*AlI3 → *AlI2 + *I on the Al/Co-terminated CoAl(110) facet / RPBE//rev-vdW-DF2 (remark: it probably has a faster way to split) / TS energy vs. gas-phase reactant -1.98 eV
reaction Mo(CH2CHCH2)Cp(CO)2* → Mo(CH2CHCH)Cp(CO)2* + H* on Mo(110) precovered with 1.7 CH2CHCH2 per nm², 1.75 nm² cell / RPBE//rev-vdW-DF2 / TS energy vs. gas-phase reactant -1.25 eV / transition-state destabilization relative to the clean surface, both energies referenced to the gas (positive = less stable) 0.22 eV
reaction Rh(cod)(Cp)* → Rh(cyclo[CH2CH2CHCHCH2CHCHCH])(Cp)* + H* on Rh(111) precovered with 7.6 O per nm², 1.57 nm² cell, cod: 1,5-cyclooctadiene / rev-vdW-DF2 (remark: this method missed its lab check on clean surfaces' barriers; the layer rearranges into a higher form than its reference, and a lower one may exist; the search may have missed a lower arrangement of the layer; any barrier to entering the layer is left out) / TS energy vs. gas-phase reactant -0.54 eV
the reaction BH2OC(CF3)(CHC(CF3)(O))* → hfac* + BH2* on Ir(211), hfac: hexafluoroacetylacetonate / optB88-vdW//rev-vdW-DF2 (remark: the same calculation in rev-vdW-DF2 missed its lab check; a lower path, on which other bonds change too, may exist; the barrier may be far too high, as the path may not begin at the reactant's lowest pose; further bonds break past the saddle) / TS energy vs. gas-phase reactant -1.84 eV
bond cleavage in (CH3)3CNH2* yielding CH3C(CH2)(CH3)NH2* and H* on the (0001) facet of Ru after preadsorption of 1.9 C5H4Et per nm², 1.59 nm² cell / r2SCAN+rVV10//rev-vdW-DF2 (remark: the same calculation in rev-vdW-DF2 missed its lab check on clean surfaces' barriers; any barrier to entering the layer is left out) / TS energy vs. gas-phase reactant -0.49 eV
reaction Al(hfac)I2* → AlI2* + hfac* on Al-terminated θ-CuAl2(001), hfac: hexafluoroacetylacetonate / RPBE//rev-vdW-DF2 / TS energy vs. gas-phase reactant -0.46 eV
I atom transfer from adsorbed SiBr2I2 to the Si-terminated C54-TiSi2(111) surface, leaving SiBr2I* / RPBE//rev-vdW-DF2 / TS energy vs. gas-phase reactant 0.70 eV
SiI3CH2CHCH2* dissociation to SiI2CH2CHCH2* + I* on Si-terminated IrSi(011) (cell axes ordered b < a < c) / RPBE//rev-vdW-DF2 / TS energy vs. gas-phase reactant 0.70 eV
the reaction Co(CH2CHCH2)(CO)3* → Co(CH2CHCH2)(CO)2* + CO* on Co/Si-terminated CoSi(100) / r2SCAN+rVV10//rev-vdW-DF2 (remark: the same calculation in rev-vdW-DF2 missed its lab check; the slab's lower magnetic state isn't used) / TS energy vs. gas-phase reactant -1.93 eV
Ni/Si-terminated NiSi(111): SiI3OC(CH3)(CHC(CH3)(O))* -> SiI2OC(CH3)(CHC(CH3)(O))* + I* / optB88-vdW//rev-vdW-DF2 (remark: the same calculation in rev-vdW-DF2 missed its lab check; the barrier may be too low, as DFT didn't follow the whole path) / TS energy vs. gas-phase reactant -2.40 eV
the reaction SiCl3I* → SiCl3* + I* on Ru/Si-terminated CsCl-type RuSi(110) / RPBE//rev-vdW-DF2 / TS energy vs. gas-phase reactant 0.93 eV
elementary step SiHCl3* + * → SiCl3* + H* on tetragonal MoSi2(112) with Si termination / RPBE//rev-vdW-DF2 / TS energy vs. gas-phase reactant 0.90 eV